Simulation summary

At the HSE06+D3 level, C₇H₅P (Pc, No. 7) shows a shortest C–neighbor distance in the first coordination shell of 1.067 angstrom and a d_max from C to its first coordination shell of 1.426 angstrom.
According to r²SCAN, BaSb₂Zn (P4/nmm, No. 129) (+2.4% biaxial strain in the (001) plane) has an atomic volume of 31.2 A^3/atom.
According to PBEsol+U+SOC, GdKTe₂ (R3̄m, No. 166) (+1.5% uniaxial strain along [1-100]) has a maximum local spin moment of 6.850 Bohr magnetons and a largest absolute orbital contribution to an atom's magnetic moment of 0.004 Bohr magnetons.
According to GGA-PBEsol, HfMo₄O₁₆Zr (C2, No. 5) (+1% biaxial strain in the (001) plane, other dimensions held) has a calculated band gap Eg of 2.89 eV.
At the GGA-PBEsol level, CuInO₆Si₂ (R3, No. 146) (+0.5% biaxial strain in the (0001) plane) (remark: doubtful: the gap is so narrow that the bands may be inverted) shows a directional harmonic mean hole mass ⟨1/mh*⟩⁻¹ of 3.841 m0.
At the MACE-MPA-0 (machine-learned potential) level, Ca3Sc2O6 (I4/mmm) shows an atomic volume of 14.2 A^3/atom.
At the HSE06@PBE level, Cs2AgBiBr6 (Fm-3m) (+3% biaxial strain in the (111) plane) shows a calculated band gap Eg of 2.02 eV. In experiments on unstrained Cs2AgBiBr6 (double perovskite, Fm-3m), the band gap is 2.19 eV.
According to DFT-LDA, Al₄PtSi (P4/mmm, No. 123) has a DOS within ~0.2 eV of EF of 0.268 states/eV per atom.
At the r²SCAN level, BInP₂ (P3m1, No. 156) (-1.5% biaxial strain in the (0001) plane) shows an atomic volume of 17.7 A^3/atom.
According to GGA-PBEsol, Cu₂Mo₅Ru (P6̄m2, No. 187) (on the lattice of RuCo5Cu2) has a DOS within ~0.2 eV of EF of 0.974 states/eV per atom.
At the rVV10 level, C₁₆H₁₂N₂O₈PtS₄ (P1̄, No. 2) (at 8 GPa) shows a calculated minimum vertical band gap of 1.036 eV.
According to WC, Rh7Cd (Fm-3m) has a lowest zone-centre optic mode frequency (negative when imaginary) of 97.25 cm⁻¹.
According to OFR2, SnU (P4/mmm, No. 123) (remark: doubtful: it relaxed to a cell whose proportions differ from the given one's by over 8%) has an atomic volume of 24.3 A^3/atom.
According to r²SCAN, AuSb₂Si₄ (C2/m, No. 12) (+1% biaxial strain in the (001) plane) has an a-axis lattice constant of 13.98 angstrom, a lattice parameter b of 3.839 angstrom, a c of 6.303 angstrom, a density ρ of 5.950 g/cc, an average nearest-neighbor distance of 2.507 angstrom and a shortest Sb–neighbor distance in the first coordination shell of 2.623 angstrom.
According to MVS, chromium(III) nitride (CrN) (I4/mmm, No. 139) has a calculated band gap Eg of 0.00 eV.
At the r2SCAN+D4 level, antimony chloride oxide (SbOCl) (P4/nmm, No. 129) (on the lattice of SbOBr) shows a photon energy at which the absorption coefficient reaches 10 μm⁻¹ of 3.776 eV, a spectral reflectance at 589 nm of 18.63 %, an index of refraction n for 589 nm light of 2.519, an extinction coefficient at 589 nm of 0.000, an index of refraction n for 193 nm light of 1.803 and an extinction coefficient at 193 nm of 2.172.
According to GGA-PBEsol, lithium metastannate (Li₂SnO₃) (Cmc2₁, No. 36) has a S-wave velocity of the polycrystalline material of 2.537 km/s and a θD from the mean sound velocity of 369.4 K.
According to BEEF-vdW, BeK₂Se₃SiTe (P1, No. 1) (remark: doubtful: it includes the strain energy of another functional's geometry) has an enthalpy of formation of -0.79 eV atom⁻¹.
At the mTASK level, Al₄As₅Ga (I4̄m2, No. 119) shows a directional harmonic mean hole mass ⟨1/mh*⟩⁻¹ of 0.283 m0.
According to HSEsol, La₂NiSb (Pnma, No. 62) (+1% uniaxial strain along [001]) has an atomic volume of 26.9 A^3/atom.
According to GGA-PBEsol, AlIr₂Sc₂ (Immm, No. 71) has a lowest zone-centre optic mode frequency (negative when imaginary) of 101.9 cm⁻¹.
According to HSE06+D3(BJ), C9H3BCl4F2N2 (P-1) (at 3 GPa) has a calculated minimum vertical band gap of 2.080 eV and a directional harmonic mean hole mass ⟨1/mh*⟩⁻¹ of 2.006 m0.
At the HSE06+D3(BJ) level, C₁₀H₈ClP₃ (P1̄, No. 2) shows a calculated minimum vertical band gap of 2.574 eV, a directional harmonic mean hole mass ⟨1/mh*⟩⁻¹ of 1.838 m0, a G_Hill of 2.34 GPa, a Young's modulus (Voigt–Reuss–Hill average) of 6.45 GPa and a Poisson's ratio (Voigt–Reuss–Hill average) of 0.378.
According to SOGGA, CaCuBi (F-43m) has an atomic volume of 23.5 A^3/atom.